Computed values

Within HSE06 on r2SCAN+rVV10 geometries, Y in place of Hf at the 180° domain wall on (100) in polar orthorhombic (Pca21) Hf0.5Zr0.5O2 (with the tetragonal pattern kept and the polar layers in register, cations ordered in planes that alternate along c, charge -1, defect at (0, 0, 0) of the non-polar parent's cell, one defect per 51 Å² of wall) (remark: not checked against measurements; the two domains differ here, though by symmetry they shouldn't; the fixed cell favours places midway through a step; uncorrected for its images' field, which can attract the wall) is found to have a defect-to-DW binding energy (positive means attraction) of -0.026 eV. SiHN(CH$_3$)$_2$ on the mixed cobalt/silicon-terminated CoSi (100) surface was studied in r2SCAN+rVV10//rev-vdW-DF2 (remark: the same calculation in rev-vdW-DF2 missed its lab check; the slab's lower magnetic state isn't used), where its formation energy ΔE$_f$ with respect to gaseous CH$_4$, NH$_3$, SiH$_4$ and H$_2$ equals 0.07 eV.